DFT results

| Crystal | Symmetry | Case | Method | Result |
|---|---|---|---|---|
| chalcopyrite AlGaP2 | - | interstitial Al | r2SCAN with HSE06 band edges | trap level Et − Ev (+/3+) 0.72 eV; trap depth Ec − Et (+/3+) 1.57 eV |
| AgCuGa2Te2Se2 | C2 | F on Te's site | hybrid DFT (HSE06) | trap level Et − Ev (−/+) 0.58 eV; trap depth Ec − Et (−/+) 0.61 eV |